Simulation summary

* a single Mo adatom on Ru(0001) with Cr in a quarter of its top layer: PBEsol (remark: the added element's arrangement is assumed) dTS(ad–Ru), shortest, lowest-barrier hop 2.26 Å, transition-state height above the clean surface's topmost atom, for the lowest-barrier hop 1.71 Å, net Bader charge at the saddle point of the lowest-energy hopping path 0.32 e, unsigned Hirshfeld spin moment of the adatom in the transition state for the easiest hop 0.11 Bohr magnetons